DFT results

| compound | case | method | remark | result |
|---|---|---|---|---|
| (101) face of alpha-cristobalite SiO2 carrying 4.9 hydroxyls per square nanometre as single silanols | C atom (in a molecule with no bond to the surface; bonded to H, 2 C and Ru; C-C 1.41 to 1.42 Å, C-Ru 2.22 Å; one of 6 alike) of intact adsorbed (benzene)(1,3-cyclohexadiene)ruthenium, coverage 0.61 per nm² | r2SCAN on r2SCAN+rVV10 geometries | - | ground-state partial charge on C from Bader analysis -0.09 e; Bader atomic charge q(C) in the core-hole final state, hole charge counted -1.24 e; Bader electrons gained by the adsorbate upon core-hole creation (overestimates the charge transfer) 0.06; spread of the C 1s initial-state shifts across like atoms (highest minus lowest) 0.23 eV |
| amorphous Al2O3 with 7.2 OH per nm² | reaction [C2F3O2]* + Mo(CO)6 → [C2F3O2]Mo(CO)5* + CO at a full inhibitor layer of CF3COOH (bound by CF3COOH + OH* → C2O2F3* + H2O; 3.6 per nm²), 1.11 nm² cell | rev-vdW-DF2//r2SCAN+rVV10 | not checked against measurements; one patch of a glass that a learned potential made; the slab has a lower form | E(adsorbed products) − E(separated reactants) 0.79 eV |